Computed values

Compound; Space group; Method; Absorption of a small sphere in water (400 to 700 nm) [μm²/μm³]; Absorption of a small sphere in water (700 to 1350 nm) [μm²/μm³]
Sn7Cu2Ba3; Cmmm, #65; r²SCAN; 20; 4.9